With the study of a defect (r²SCAN, against HSE06's band edges, with one trapped carrier's self-interaction removed), we obtain for interstitial H in SrGeO3 (P-1) a defect's formation energy in mid-gap, under the growth that favours it of 0.03 eV.

With the study of a defect (r²SCAN+rVV10, against HSE06's band edges), we obtain for substitutional nitrogen on the oxygen site in low-temperature Li3AsO4 a defect's formation energy in mid-gap, under the growth that favours it of 2.97 eV.

With the study of a defect (r²SCAN+rVV10, against HSE06's band edges, with one trapped carrier's self-interaction removed), we obtain for substitutional phosphorus on the sulfur site in Mg18GeSe6S13 (R3, no. 146) a defect's formation energy in mid-gap, under the growth that favours it of 1.26 eV.

Calculations on a hydrogen interstitial in ordered Mg0.5Zn0.5Te (I-42d, no. 122) with the study of a defect (r²SCAN+rVV10, against HSE06's band edges) yield a defect's formation energy in mid-gap, under the growth that favours it of 1.80 eV.

With the study of a defect (r²SCAN+rVV10, against HSE06's band edges), we obtain for a hydrogen interstitial in ordered Mg0.5Cd1.5Sb4SiBr8 (P3m1, no. 156) a defect's formation energy in mid-gap, under the growth that favours it of 1.43 eV.

Calculations on zinc on the gallium site in ZnGa2SnN4 (Pc, no. 7) with the study of a defect (r²SCAN, against HSE06's band edges) yield a defect's formation energy in mid-gap, under the growth that favours it of 1.06 eV.

With the study of a defect (r²SCAN, against HSE06's band edges, with one trapped carrier's self-interaction removed), we obtain for substitutional nitrogen on the oxygen site in Li4Ba6Sr6Ag2Sc6Hf3O24Te6 (F222, no. 22) a defect's formation energy in mid-gap, under the growth that favours it of 2.65 eV.

Calculations on a copper interstitial in h-BN-type MgO with the study of a defect (r²SCAN, against HSE06's band edges, with one trapped carrier's self-interaction removed) yield a defect's formation energy in mid-gap, under the growth that favours it of 3.66 eV and a mid-gap cost of interstitial Cu from its element of 3.66 eV.

With the study of a defect (r²SCAN+rVV10, against HSE06's band edges), we obtain for S on Cl's site in GaTeCl (Pnma) a defect's formation energy in mid-gap, under the growth that favours it of 1.37 eV.

Calculations on a copper interstitial in Bi2BeTa2O9 (Cc, no. 9) with the study of a defect (r²SCAN, against HSE06's band edges) yield a defect's formation energy in mid-gap, under the growth that favours it of 1.48 eV and a mid-gap cost of interstitial Cu from its element of 1.48 eV.

With the study of a defect (r²SCAN+rVV10, against HSE06's band edges), we obtain for a hydrogen interstitial in Mg3AsP (P3m1, no. 156) a defect's formation energy in mid-gap, under the growth that favours it of 1.73 eV.

Calculations on interstitial H in AuP5O13 (Cc) with the study of a defect (r²SCAN+rVV10, against HSE06's band edges) yield a defect's formation energy in mid-gap, under the growth that favours it of 1.34 eV.

With the study of a defect (r²SCAN, against HSE06's band edges), we obtain for interstitial H in BeTe (P42/mnm) a defect's formation energy in mid-gap, under the growth that favours it of 1.49 eV.

With the study of a defect (r²SCAN, against HSE06's band edges), we obtain for interstitial H in AgZn2InTe4 (I-42m) a defect's formation energy in mid-gap, under the growth that favours it of 1.81 eV.

With the study of a defect (r²SCAN, against HSE06's band edges), we obtain for substitutional phosphorus on the silicon site in GeSi11As (Cm, no. 8) a defect's formation energy in mid-gap, under the growth that favours it of -0.69 eV.

Calculations on substitutional carbon on the nitrogen site in WSi2N4 (R3m, no. 160) with the study of a defect (r²SCAN+rVV10, against HSE06's band edges) yield a defect's formation energy in mid-gap, under the growth that favours it of 1.13 eV.